Computed values

## TiN(100) with a Ti3AlN(100) overlayer
r2SCAN+rVV10 results
work of separation: 4.06 J m⁻²
shortest interfacial contact distance: 2.01 Å
CPD: 1.06 eV

## Y2SiO5(20-1) with a Cu(111) overlayer
r2SCAN+rVV10 results
remark: this method failed a lab check: work of separation
work of separation: 0.967 J m⁻²

## Pm-3m PrMg(100) on Cmmm BiTi8O7(010)
r2SCAN+rVV10 results
work of separation: 1.74 J m⁻²
shortest interfacial contact distance: 2.38 Å
CPD: -1.59 eV

## InTe(111) with an In(101) overlayer
r2SCAN+rVV10 results
work of separation: 0.817 J m⁻²
shortest interfacial contact distance: 2.88 Å
CPD: -0.0802 eV